{"compound": "BeZn4S4Te", "space_group": "R3m", "method": "vdW-DF3-opt2", "calculated minimum direct energy gap [eV]": 0.166}
{"compound": "Ca4Mg4Sn3Ge", "space_group": "I4mm", "method": "r2SCAN+SOC", "atomic volume [Å3/atom]": 26.5}
{"compound": "Si₂CSn", "space_group": "Fmm2", "system": "-1.5% biaxial strain in the (010) plane", "method": "PBEsol", "minimum optical phonon frequency ω_min at the Γ point (imaginary modes negative) [cm-1]": 135.9}
{"compound": "gadolinium gallium oxide (GdGaO₃)", "space_group": "R3c", "method": "HSE06", "calculated electronic band gap [eV]": 5.59}
{"compound": "platinum boride (Pt₂B)", "space_group": "Pnnm", "method": "HISS", "minimum optical phonon frequency ω_min at the Γ point (imaginary modes negative) [cm-1]": 75.76}
{"compound": "TiRh7", "space_group": "Fm-3m", "method": "LDA", "calculated electronic band gap [eV]": 0.00}
{"compound": "Ca₅As₅P₃", "space_group": "Cm", "method": "HSE06", "calculated electronic band gap [eV]": 1.64}
{"compound": "intermetallic Pd₂CuAgSn₈", "space_group": "I4/mmm", "method": "rev-vdW-DF2", "ΔE_f [eV per atom]": -0.09}
{"compound": "intermetallic Ti₃TaIn₂", "space_group": "P4/mmm", "system": "at 10 GPa", "method": "PBEsol", "remark": "without LO-TO splitting", "highest-frequency Γ mode without LO–TO splitting [cm-1]": 274}
{"compound": "magnesium aluminum selenide (MgAl₂Se₄)", "space_group": "R3̄m", "system": "on the lattice of MgAl2S4", "method": "M05", "calculated minimum direct energy gap [eV]": 4.063}
{"compound": "barium platinum selenide (Ba₂PtSe)", "space_group": "P4/mmm", "method": "PET-MAD-S 1.6 (machine-learned potential)", "atomic volume [Å3/atom]": 34.6}
{"compound": "intermetallic Cu₂In", "space_group": "Cmcm", "system": "at 4 GPa", "method": "PET-MAD-S 1.6 (machine-learned potential)", "remark": "without LO-TO splitting", "highest-frequency Γ mode without LO–TO splitting [cm-1]": 220}
{"compound": "GaAl₂BAs₄", "space_group": "P3m1", "method": "r²SCAN", "calculated electronic band gap [eV]": 0.34}
{"compound": "ordered ZnGa₀.₅Al₀.₅", "space_group": "C2/m", "system": "at 12 GPa", "method": "r²SCAN", "d_max from Al to its first coordination shell [angstrom]": 2.708, "relative volume variation [%]": -10.51}
{"compound": "NbFeAs", "space_group": "F-43m", "method": "PBEsol", "electron band mass [mₑ]": 0.29}
{"compound": "ordered RhAsSe₀.₇₅S₀.₂₅", "space_group": "R3", "method": "HSE06", "calculated electronic band gap [eV]": 1.60}